With HSE06 ΔSCF on r²SCAN+rVV10 geometries, we obtain for a Sb atom (in C8H23OSb2Si2; bonded to 2 Si and Sb) of the adsorbed product of the step O-Sb(OEt)2* + Sb(SiMe3)3 → O-Sb(OEt)(Sb(SiMe3)2)* + SiMe3(OEt) (earlier: Sb(OEt)3 binds at O-H and loses OEt as EtOH) on hydroxylated α-cristobalite SiO2(101) (single silanols, 4.9 OH/nm²) (surface coverage 0.61 nm⁻²) (remark: not checked against measurements; the product may have lower forms; less sure, as electrons probably drifted into a level that the hole pulls down) a core-level Sb 3d5/2 binding-energy shift (relative to Sb bonded to 3 Si in gaseous Sb(SiMe3)3) of 0.48 eV.